Calculated properties

hexagonal As4 Ba3 P2 Sr3 in P-62m, #189 was studied in PBEsol, where its heat of formation equals -1.1 eV per atom.
Within PET-OMat-S (machine-learned potential), rhombohedral As2 Ga3 In1 Sb2 in R3m, #160 is found to have a heat of formation of -0.2 eV per atom.
rhombohedral Hf1 In1 Se2 in R-3m, #166 was studied in r2SCAN+SOC (remark: doubtful: it includes the strain energy of another functional's geometry), where its heat of formation equals -1.1 eV per atom.
GaPOS3 in P1 was studied in PBEsol, where its heat of formation equals -0.8 eV per atom.
Within HSE06, VNi2Zn in P4/mmm is found to have a heat of formation of -0.2 eV per atom.
cubic Cd1 Cl3 Fr1 in Pm-3m, #221 was studied in optPBE-vdW, where its heat of formation equals -1.7 eV per atom.
tetragonal Ag1 F4 Sc1 in P4/mmm, #123 was studied in MS-PBEl, where its heat of formation equals -2.8 eV per atom.
Within HSE06, orthorhombic Cu3 Ir6 Mg1 Zn2 in Cmm2, #35 is found to have a heat of formation of -0.1 eV per atom.
Within r²SCAN, monoclinic Cl2 I1 N1 Zn3 in Pm, #6 (remark: doubtful: it includes the strain energy of another functional's geometry) is found to have a heat of formation of -0.8 eV per atom.
tetragonal Hf1 S8 Si2 Ti1 in I-4m2, #119 was studied in LDA (remark: doubtful: it includes the strain energy of another functional's geometry), where its heat of formation equals -1.0 eV per atom.
Ca2MgSbAs in Cmc21 was studied in PBEsol, where its heat of formation equals -1.0 eV per atom.
Within PBEsol, monoclinic C3 Pb1 Si3 Sn1 in Pm, #6 is found to have a heat of formation of 0.5 eV per atom.
Within HSE06, triclinic Ba1 Ge1 Sr1 Te5 in P1, #1 (remark: doubtful: it includes the strain energy of another functional's geometry) is found to have a heat of formation of -0.9 eV per atom.
tetragonal Cs2 Nb1 O4 Rb1 in I-42m, #121 was studied in SevenNet-0 (machine-learned potential), where its heat of formation equals -2.1 eV per atom.
Within rVV10, monoclinic Br4 Ca1 Ge1 in C2/m, #12 is found to have a heat of formation of -1.6 eV per atom.
Within PBEsol+D3, tetragonal Ag1 Au2 Cu1 In8 in I4/mmm, #139 (remark: doubtful: it includes the strain energy of another functional's geometry) is found to have a heat of formation of -0.1 eV per atom.
Within r²SCAN, monoclinic Al2 Au2 S3 Se1 in C2, #5 is found to have a heat of formation of -0.7 eV per atom.
hexagonal Au1 P1 Sr1 in P-6m2, #187 was studied in HSE06, where its heat of formation equals -1.0 eV per atom.
Within LDA, RbPBr6 in C2/m (remark: doubtful: it relaxed to a cell whose proportions differ from the given one's by over 8%) is found to have a heat of formation of -0.9 eV per atom.
MnNiPdSe6 in P312 was studied in HSE06 (remark: not the ground state; doubtful: it includes the strain energy of another functional's geometry), where its heat of formation equals -0.4 eV per atom.
Sr2CdPAs in P21/m was studied in LDA (remark: doubtful: it includes the strain energy of another functional's geometry), where its heat of formation equals -0.9 eV per atom.
monoclinic Re3 S4 Se1 Te1 in Cm, #8 was studied in LDA (remark: doubtful: it includes the strain energy of another functional's geometry), where its heat of formation equals -0.4 eV per atom.
Ti2VW in Fm-3m was studied in HSE06, where its heat of formation equals 0.0 eV per atom.
Within r²SCAN, orthorhombic Sc1 Sr1 Zn4 in Pmmm, #47 is found to have a heat of formation of -0.2 eV per atom.
CsPtO6I in P312 was studied in MACE-MPA-0 (machine-learned potential), where its heat of formation equals -0.9 eV per atom.
Within PBEsol, tetragonal Al3 Co1 Ni1 Ti1 in I4/mmm, #139 is found to have a heat of formation of -0.6 eV per atom.
tetragonal Mg5 Ti3 in I4/mmm, #139 was studied in rev-vdW-DF2, where its heat of formation equals 0.2 eV per atom.
Nb2PtSi2 in Immm was studied in MS-PBEl, where its heat of formation equals -0.7 eV per atom.
orthorhombic Ge2 Nb1 Si2 Ti3 in Pmmm, #47 was studied in HSE06 (remark: doubtful: it includes the strain energy of another functional's geometry), where its heat of formation equals -0.5 eV per atom.
Within r2SCAN+rVV10, rhombohedral B1 N4 P1 Si1 in R3, #146 (remark: doubtful: it includes the strain energy of another functional's geometry) is found to have a heat of formation of -1.1 eV per atom.
orthorhombic Pt1 Ta1 in Cmcm, #63 was studied in PET-OMat-S (machine-learned potential), where its heat of formation equals -0.6 eV per atom.
tetragonal Bi2 In1 O1 Sc1 in P4/mmm, #123 was studied in r²SCAN, where its heat of formation equals -0.7 eV per atom.